Calculations on Cr on Ga's site in β-Ga2O3 in C2/m (on the Ga site with 4 O neighbours at a mean 1.84 Å, net spin 0 μB at charge +3 and 1 μB at charge +2) with HSE06 (remark: the host also self-traps holes; such barriers missed their lab check, and real ones can be far lower) yield a ΔEb for hole capture, q = +2 (classical, from potential energy curves along the configuration coordinate) of 0.15 eV and a Marcus barrier for valence-band hole capture by the +2 charge state of 0.15 eV.
With r2SCAN, we obtain for a Zn atom (bonded to 5 O; 3.97 Å from the defect) at an O vacancy (charge 0; the missing O was bonded to 1 In and 3 Zn; nearest metals In at 1.5 Å, Zn at 1.5 Å, Zn at 2.4 Å, Zn at 2.9 Å and In at 3.5 Å) in amorphous multicomponent oxide with In, Ga and Zn cations in a mole ratio of 5:1:6 (remark: not checked against measurements; a learned potential made the glass; it may ionize in a larger cell; with the core hole its sign may differ) an initial-state Zn 1s core-level binding energy shift relative to the Zn average in the defect-free film of -0.07 eV and an initial-state Zn 1s core-level binding energy shift relative to the same atom in the defect-free structure of 0.12 eV.
With HSE06 on r2SCAN geometries, we obtain for an O atom (bonded to 1 In and 3 Zn; 3.67 Å from the defect) at an O vacancy (charge +2; the missing O was bonded to 3 In and 2 Zn; nearest metals Zn at 2.2 Å, In at 2.4 Å, In at 2.4 Å, Zn at 2.4 Å and In at 2.6 Å) in amorphous InZnO_x (In/Zn = 1/2) (remark: such values missed their lab check; a learned potential made the glass) a ¹⁷O C_Q of 2.30 MHz.
With r2SCAN, we obtain for an O atom (bonded to 1 In and 3 Zn; to 1 In and 2 Zn without the defect; 3.32 Å from the defect) at an O vacancy (charge 0; the missing O was bonded to 2 In and 1 Ga; nearest metals In at 1.0 Å, In at 2.2 Å, Ga at 2.9 Å, Ga at 3.4 Å and Zn at 3.7 Å) in a-InGaZnO4 (cooling rate 270 K/ps) (remark: not checked against measurements; a learned potential made the glass; the structure isn't a minimum in HSE06; with the core hole its sign may differ) an initial-state O 1s core-level binding energy shift relative to the O average in the defect-free film of -0.33 eV and an initial-state O 1s core-level binding energy shift relative to the same atom in the defect-free structure of 0.46 eV.